formula & symmetry & functional & calculated band gap [eV] \\
\hline
Na2TlBSe4 & I-4 & r²SCAN & 1.64 \\
LiScTiO₄ & C2 & r²SCAN & 3.00 \\
(H3O)Na3(SO4)2·H2O & P1 & HSE06 & 6.99 \\
InSn₂Br₅ & I4/mcm & HSEsol & 2.75 \\
NaZn₄As₃ & P4/mmm & r2SCAN+rVV10 & 0.46 \\
KClF₂ & I4/mcm & HSE06 & 4.97 \\
KSnBr5 & R32 & DD-r2SCANH with spin-orbit coupling & 4.04 \\
BaLa₂I₈ & C2/m & HSE06 & 3.33 \\